With PET-OMat-S (machine-learned potential), we obtain for Au3Sn6BiSb2 in C2/m a V/N of 26.9 Å3/atom.

With optB88-vdW, we obtain for Ge1 Mo1 Si3 V1 in Cm ((100) biaxial strain, ε = +1.5%) a density of electronic states g(E) within roughly 0.2 eV on either side of the Fermi level of 0.377 states/eV per atom.

With r2SCAN, we obtain for Fr2AsCl5 in I4mm (+1.5% biaxial strain in the (001) plane, other dimensions held) an average nearest-neighbour interatomic distance of 2.735 angstrom, a d_min(Cl–first shell) of 2.211 angstrom and a first-shell Cl bond distance (max.) of 2.509 angstrom.

Calculations on glaserite-type Cs3NaMo2O8 with HSE06 yield a calculated band gap of 6.25 eV.

With vdW-DF2, we obtain for Ge2As2Te5 in P-3m1 (-2.25% uniaxial strain along [11-20]) an energy difference ΔE with respect to the unstrained lattice of 1.155 meV per atom and a uniaxial tensile stress (negative in compression) of -0.789 GPa.

With MACE-MPA-0 (machine-learned potential), we obtain for Ac1 Lu1 Te3 in Cmcm a GH of 20.99 GPa, a Hill-averaged Young's modulus of 54.24 GPa, a νH of 0.292, a longitudinal wave speed cL in a polycrystal of 3.079 km s⁻¹, a vt (polycrystal) of 1.668 km s⁻¹ and a Debye temperature (elastic) of 170.1 K.

With PBEsol, we obtain for Al2 Se4 Te1 in I4/m (uniaxially strained by -1% along [110]) a calculated band gap of 1.38 eV.

Calculations on Ga2 In2 La1 Y1 in P-3m1 with PET-OMAD-S (machine-learned potential) (remark: without LO-TO splitting) yield a highest phonon wavenumber at q = 0 (without LO–TO splitting) of 196 cm-1.

Calculations on C1 Ti6 Zn2 in P-62m with r2SCAN+SOC yield an E_form of -0.28 eV per atom.

Calculations on Cs1 K1 Pb2 Tl2 in P4mm with PBEsol yield a V/N of 38.3 Å3/atom.

Calculations on kesterite Ag2ZnSiS4 (uniaxially strained by -0.8% along [110]) with HISS (remark: without LO-TO splitting) yield a highest phonon wavenumber at q = 0 (without LO–TO splitting) of 524 cm-1.

Calculations on Al5 Co1 W1 in P4/mmm with PET-OMat-S (machine-learned potential) yield a single-crystal elastic constant C44 of 76.83 GPa, a νH of 0.292, a longitudinal wave speed cL in a polycrystal of 6.122 km s⁻¹, a vt (polycrystal) of 3.317 km s⁻¹ and a Debye temperature (elastic) of 446.6 K.

With PBEsol, we obtain for F6 In1 Na1 Rb2 in I4/m ((110) biaxial strain, ε = +3.6%) a V/N of 17.2 Å3/atom.

With BEEF-vdW, we obtain for Nb1 Ni2 in P6/mmm (remark: doubtful) a lowest ω_opt(Γ) (< 0 if imaginary) of -30.34 cm-1.

With HISS+SOC, we obtain for Al3 Ga1 N2 P2 in P3m1 a V/N of 15.1 Å3/atom.

Calculations on B1 Ga4 Sb5 in I-4m2 with AM05 (remark: doubtful: it includes the strain energy of another functional's geometry) yield an E_form of 0.06 eV per atom.

Calculations on Ag4 La1 Zn2 in I4/mmm with r2SCAN+D3(BJ)-ATM+SOC yield an E_form of -0.19 eV per atom.

Calculations on Ge1 Zr2 in P4/nmm with WC yield a density of electronic states g(E) within roughly 0.4 eV on either side of the Fermi level of 0.730 states/eV per atom.

Calculations on Au1 Co2 Cu1 in P4/mmm with r2SCAN yield a density ρ of 12.16 g/cm³, an average nearest-neighbour interatomic distance of 2.559 angstrom, a unit cell dimension a of 3.620 angstrom, a lattice constant c of 3.944 angstrom and a Co-site bond length averaged over the 12 nearest neighbours of 2.638 angstrom.

Calculations on Mg3TaN3 in Cmcm (+2% biaxial strain in the (100) plane, other dimensions held) with HSE12 yield a calculated band gap of 0.29 eV.

Calculations on As1 Cd1 P1 in P3m1 with PBEsol yield a lowest ω_opt(Γ) (< 0 if imaginary) of 94.71 cm-1.

With GLLB-SC, we obtain for Ca1 Pb1 S2 in R-3m a mh* (harmonic average over directions) of 0.406 mₑ.

Calculations on Hf1 Ni1 Sn1 in P63/mmc with r2SCAN-L (remark: doubtful: it includes the strain energy of another functional's geometry) yield an E_form of -0.36 eV per atom.

With PBEsol, we obtain for Ba2LaPt3Sn3 in R32 (remark: doubtful: the cell and its end members may not have kept one structure) a BaPtSn–LaPtSn mixing energy (P-6m2 endmembers as reference) of 35.28 meV per atom.